DFT results

Task: estimate the DFT (r2SCAN) result for the (100) facet of TiWO5 in Pmn21, #31 (3.8 Å film).
Answer: surface energy per unit area 0.5 J m⁻²

Task: estimate the DFT-PBE result for the (11-20) facet of CuPt-ordered GaAlAs2 (8.0 Å film) (remark: doubtful: it includes the strain energy of another functional's geometry).
Answer: surface energy per unit area 0.6 J m⁻²

Task: estimate the DFT (r2SCAN) result for the (001) facet of B20 AlPt in P213, #198 (9.7 Å film) (remark: doubtful: it includes the strain energy of another functional's geometry).
Answer: surface energy per unit area 1.5 J m⁻²

Q: What does DFT-PBE give for the (110) facet of TiCu2Al in P4mm, #99 (10.3 Å film)?
A: The surface energy per unit area is 1.5 J m⁻².